First-principles data

formula	system	functional	remark	shortest bond from adsorbate Ga to surface H [Å]	largest change in Ga-Cl bond length on adsorption [Å]
GaCl3 adsorbed on Si(100)-(2×1), with one H on each dimer atom	coverage 0.85 per nm², intact	r2SCAN+rVV10	at best metastable, as a reacted form is lower in r2SCAN+rVV10	1.81	0.040